When an O atom (neighbours Zn at 1.91 Å (which has 4 O), Zn at 2.04 Å (5 O), Zn at 2.06 Å (4 O), In at 2.14 Å (6 O)) in underdense amorphous InGaZnO4 of density 5.53 g/cm³ (defect-free quenched configuration #1, spectral broadening 1 eV, measured ZnO peak used as the energy calibration standard) is calculated with r2SCAN with half a core hole (remark: such values missed their lab check; a learned potential made the glass), the X-ray absorption onset E_onset at the O K edge (0.25 Mb criterion) is 531.94 eV, the center of mass of the O K-edge XAS spectrum between 528 and 548 eV is 538.65 eV, the X-ray absorption peak energy Ep (O K edge, 1st of 4 peaks) is 534.5 eV, the hν at the 2nd of 4 O K-edge absorption maxima is 539.0 eV, the O K-edge XAS peak energy E_peak (3rd of 4) is 543.0 eV and the X-ray absorption peak energy Ep (O K edge, 4th of 4 peaks) is 545.6 eV.
We ran DFT (r2SCAN) on a Zr–F defect pair (Zr_Si–F_O) in α-quartz SiO2 (P3221, trigonal) (charge +1, C1 symmetry, atom: the defect's F, with 1 Si as neighbours) and found that its Einstein frequency along the stiffest axis (all other atoms fixed) is 711 cm^-1, its single-atom vibrational frequency along the axis of intermediate stiffness with all other atoms frozen is 228 cm^-1 and its single-atom vibrational frequency in the softest direction with all other atoms frozen is 219 cm^-1.